DFT (r2SCAN) run on Ba2Au3Zn4Ge (barium gold zinc germanide) (space group P-4m2, No. 115), neutral interstitial gold, 30-atom cell, from the pure elements finished: energy of formation = 0.99 eV
DFT-PBEsol run on Sc6BiO12 (scandium bismuth oxide) (space group R-3, No. 148), neutral oxygen vacancy defect (3-fold site), 38-atom cell, from the pure elements finished: energy of formation = -0.56 eV
DFT (r2SCAN) run on Fr2MgH4 (space group I4/mmm), neutral H interstitial, 35-atom cell, from the pure elements finished: energy of formation = 2.40 eV
DFT (LDA) run on Mg-Zr-Pt compound Mg2ZrPt9 (space group P4/mmm, No. 123), neutral magnesium-on-platinum antisite (site 1 of 4), 24-atom cell, from the pure elements (remark: doubtful: it includes the strain energy of another functional's geometry) finished: energy of formation = 0.38 eV
MACE-MPA-0 (machine-learned potential) run on Zr-Co-Sn compound Zr6CoSn2 (space group P-62m, No. 189), neutral cobalt-on-zirconium antisite (14-fold site), 27-atom cell, from the pure elements finished: energy of formation = 1.53 eV
DFT-PBEsol run on Ta3TiVC5 (tantalum titanium vanadium carbide) (space group R3m, No. 160), neutral vanadium vacancy defect, 40-atom cell, from the pure elements finished: energy of formation = 4.93 eV
DFT (r2SCAN) run on MgCdZn2O4 (space group I-42m), neutral Mg vacancy, 32-atom cell, from the pure elements finished: energy of formation = 8.82 eV
DFT (r2SCAN) run on CdZn6O7 (space group C2), neutral O vacancy (site 3 of 4), 28-atom cell, from the pure elements finished: energy of formation = 4.16 eV